{"formula": "AlTi2N", "sg": "P63/mmc", "case": "(0001) cleavage, MAX phase, cleaved between atomic planes 2.24 Å apart, Ti-terminated on one side and Al-terminated on the other", "xc": "r2SCAN", "remark": "r2SCAN probably overstates the clean faces' magnetism", "largest atomic magnetic moment (at a rigid opening of 2.6 Å) [μB]": 0.36, "largest atomic magnetic moment (at a rigid opening of 3.6 Å) [μB]": 0.45, "largest atomic magnetic moment (rigidly separated, far apart) [μB]": 0.48}
{"formula": "AlMo3", "sg": "Pm-3n", "case": "free-standing wire, 0.97 nm across and running along [100],, 24 atoms per unit cell, composition Al6Mo18", "xc": "r2SCAN", "remark": "magnetic here, unlike the bulk, perhaps spuriously; functionals differ widely on its moments", "largest atomic magnetic moment [μB]": 0.63, "lowest atomic magnetic moment (negative if opposed to the largest) [μB]": -0.12, "net sum of the atomic magnetic moments (per 24-atom cell) [μB]": 2.30}
{"formula": "RuAl (ruthenium aluminide)", "sg": "Pm-3m", "case": "free-standing wire, 0.44 nm across and running along [111],, 6 atoms per unit cell, composition Al3Ru3", "xc": "r2SCAN", "remark": "magnetic here, unlike the bulk, perhaps spuriously; another spin state competes; another spin state is nearly tied, and may conduct very differently", "largest atomic magnetic moment [μB]": 1.05, "net sum of the atomic magnetic moments (per 6-atom cell) [μB]": 3.03}
{"formula": "Co (cobalt)", "sg": "P63/mmc", "case": "brittle cleavage along a (0001) sheet of Hf solutes occupying Co lattice sites, Hf areal density 4.78 nm⁻², i.e. 1 per 4 in-plane primitive cells, uncharged cell, interlayer spacing 1.98 Å at the cut", "xc": "PBEsol", "largest atomic magnetic moment (at a rigid opening of 0.25 Å) [μB]": 1.68, "largest atomic magnetic moment (at a rigid opening of 0.45 Å) [μB]": 1.74, "largest atomic magnetic moment (at a rigid opening of 0.56 Å) [μB]": 1.76, "largest atomic magnetic moment (at a rigid opening of 0.65 Å) [μB]": 1.77, "largest atomic magnetic moment (at a rigid opening of 0.9 Å) [μB]": 1.79, "largest atomic magnetic moment (at a rigid opening of 1.4 Å) [μB]": 1.81}
{"formula": "Ti", "sg": "P63/mmc", "case": "free-standing 1.86 nm thick (0001) film, 8 atomic layers", "xc": "RPBE on rescaled r²SCAN geometries", "remark": "functionals differ widely on its moments", "largest atomic magnetic moment [μB]": 0.71, "lowest atomic magnetic moment (negative if opposed to the largest) [μB]": -0.14, "net sum of the atomic magnetic moments (per 8-atom cell) [μB]": 1.20}
{"formula": "TaN", "sg": "P-6m2", "case": "free-standing 0.72 nm thick (0001) film, 5 atomic layers, both faces Ta-terminated, with 6.7 F atoms/nm² adsorbed in an ordered layer on the top face", "xc": "RPBE on rescaled r²SCAN geometries", "remark": "functionals differ widely on its moments", "largest atomic magnetic moment [μB]": 0.00}
{"formula": "Ni (nickel)", "sg": "Fm-3m", "case": "freestanding 0.52 nm thick membrane with (100) surface orientation, made, thickness of 3 atomic planes", "xc": "r²SCAN on rescaled PBEsol geometries", "largest atomic magnetic moment [μB]": 0.80, "lowest atomic magnetic moment (negative if opposed to the largest) [μB]": 0.73, "net sum of the atomic magnetic moments (per 3-atom cell) [μB]": 2.33}
{"formula": "Nb3Al", "sg": "Pm-3n", "case": "free-standing 1.24 nm thick (100) film, 9 atomic layers, both faces Al/Nb-terminated", "xc": "RPBE on rescaled r²SCAN geometries", "remark": "functionals differ widely on its moments", "largest atomic magnetic moment [μB]": 0.00}
{"formula": "Rh (rhodium metal)", "sg": "Fm-3m", "case": "brittle cleavage along a (111) sheet of Hf solutes occupying Rh lattice sites, Hf areal density 4.0 nm⁻², i.e. 1 per 4 in-plane primitive cells, uncharged cell, interlayer spacing 2.19 Å at the cut", "xc": "r2SCAN", "remark": "r2SCAN probably overstates the clean faces' magnetism", "largest atomic magnetic moment (at a rigid opening of 2.2 Å) [μB]": 0.51, "largest atomic magnetic moment (rigidly separated, far apart) [μB]": 0.50}
{"formula": "CoSi (cobalt monosilicide)", "sg": "P213", "case": "freestanding 0.62 nm thick membrane with (110) surface orientation, made, Si-terminated 12-layer film, both faces cut 0.58 Å above the next Co/Si layer, one-sided ordered N adsorption of 3.7 atoms/nm² on the top", "xc": "RPBE on rescaled r²SCAN geometries", "remark": "functionals differ widely on its moments", "largest atomic magnetic moment [μB]": 0.60, "lowest atomic magnetic moment (negative if opposed to the largest) [μB]": -0.01, "net sum of the atomic magnetic moments (per 17-atom cell) [μB]": 1.95}
{"formula": "TaSi2", "sg": "P6222", "case": "free-standing 0.87 nm diameter [0001] nanowire, 27 atoms per repeat, as Ta9Si18", "xc": "PBEsol on rescaled r²SCAN geometries", "remark": "partly reconstructed from the ideal cut", "largest atomic magnetic moment [μB]": 0.13, "lowest atomic magnetic moment (negative if opposed to the largest) [μB]": -0.01, "net sum of the atomic magnetic moments (per 27-atom cell) [μB]": 0.25}